Computed values

At the r2SCAN meta-GGA level, N replacing O, plus added H, near the interface of an amorphous Al2O3 layer on amorphous In3GaZn2O8 (2.4 Å into the amorphous In3GaZn2O8 from interface 1) (remark: one site in one model; shallow levels aren't counted; the passivant doesn't stay bonded at the defect; includes a wider rearrangement of the stack; a more oxidized form may be more stable; its depth differs with its charge) shows a stable charge state at the VBM of amorphous In3GaZn2O8 of 6 e and a stable charge q with the Fermi energy at the amorphous In3GaZn2O8 conduction-band edge of 0.00 e.